Simulation summary

We ran LDA on BiMg2SbO6 (No. 148) and found that its computed E_gap is 2.54 eV.
We ran GW (G0W0@r²SCAN) on AlIn3Sb4 (No. 160) and found that its computed E_gap is 0.77 eV.
We ran HSE06+D3(BJ) on Al4Te4BrClI2 (No. 1) and found that its computed E_gap is 2.58 eV.
We ran HSE06 on MgBaPH (No. 186) ((0001) plane strained biaxially by -3%, remaining dimensions unchanged) and found that its computed E_gap is 1.73 eV.
When Mn3Al2Nb (No. 123) (same cell size and shape as HfAl2Mn3) is calculated with HSE06, the computed E_gap is 0.00 eV.
We ran HSE06 on TlIrHfMg (No. 216) (same cell size and shape as MgHfIrAl) and found that its computed E_gap is 1.34 eV.
We ran HSE06 on Y2RuZn2 (I4/mmm) and found that its computed E_gap is 0.00 eV.
We ran LDA on Hg3ZnS4 (No. 38) (same cell size and shape as ZnHg3Se4) and found that its computed E_gap is 0.00 eV.